At the DFT-r2SCAN level, Y₆RhO₁₂ in R3̄ (300 K) shows a frequency below which heat is carried in 100 nm grains (50%) of 75 cm-1 and a frequency below which heat is carried in 100 nm grains (90%) of 220 cm-1.
According to r2SCAN+U and HSE06, Sr₃CoRuO₆ in C2/c has a highest polar longitudinal frequency of 667 cm-1.
According to DFT-r2SCAN, beta-manganese monoboride (600 K) has a frequency below which heat is carried (50%) of 157 cm-1 and a frequency below which heat is carried (90%) of 242 cm-1.
At the DFT-r2SCAN level, Zr₃Ti₂Ga₃ in P6₃/mcm shows a vibrational free energy (50 K) of 31 meV/atom, a vibrational free energy (100 K) of 28 meV/atom, a vibrational free energy (200 K) of 11 meV/atom, a vibrational free energy (298 K) of -17 meV/atom, a vibrational free energy (600 K) of -147 meV/atom and a vibrational free energy (1000 K) of -378 meV/atom.
At the DFT-r2SCAN level, HoPdBi in F-43m (at 600 K) shows a median free path (heat carriers) of 17 nm, a median speed (heat carriers) of 1.8 km/s and a median lifetime (heat carriers) of 6.5 ps.
At the r2SCAN+rVV10 level, indium(III) chloride (InCl₃) in C2/m (remark: without LO-TO splitting) shows a highest zone-center phonon of 289 cm⁻¹.
At the DFT-r2SCAN level, trigonal chromium sesquisulfide shows a mean on site force constant (Cr) of 180 N/m and a mean on site force constant (S) of 155 N/m.
At the PBEsol on HSE06 bands+SOC level, holes in cadmium silicon phosphide chalcopyrite (remark: The power factor isn't converged with the carriers' mesh of wavevectors) shows a drift mobility at 300 K of 340 cm²/(V s), a weighted mobility at 300 K of 93 cm²/(V s), a diffusion coefficient at 300 K of 8.8 cm²/s, a momentum relaxation time at 300 K of 88 fs, an acoustic branches share of resistance to nearest 5 percent of 10 and a conductivity mass at 300 K of 0.46 m_e.